DFT results

According to r²SCAN+rVV10, AlMe3 adsorbed on Si(100)-(2×1), with one NH2 and one H on each dimer, and every NH2 on the same side of the row (adsorbed as the whole molecule, 0.85 per square nanometre) has an adsorption-induced deformation energy of the surface of 0.27 eV, an adsorbate contribution to the deformation energy of 0.32 eV, an interaction energy of adsorbate and substrate frozen in their adsorbed geometries of -1.95 eV and a non-local dispersion part of the adsorption energy of -0.31 eV.
According to transition-state theory on rev-vdW-DF2//r²SCAN+rVV10, H2 adsorbed on OH-terminated amorphous Al2O3 (7.2 groups/nm²) bearing O-Ru(PhEt)(Et-chd·H)* formed from Ru(PhEt)(Et-chd) and O-H* (simulation cell cross-section 1.11 nm²) (remark: not checked against measurements; one patch of a glass that a learned potential made; the slab has a lower form) has an Arrhenius desorption activation energy of the intact molecule at 250 °C of 0.02 eV, a log10 of the rate constant for non-dissociative desorption in s⁻¹ at 150 °C of 12.5, a log10 of the rate constant for non-dissociative desorption in s⁻¹ at 250 °C of 12.6, a log10 of the rate constant for non-dissociative desorption in s⁻¹ at 350 °C of 12.6 and a log10 of the rate constant for non-dissociative desorption in s⁻¹ at 450 °C of 12.6.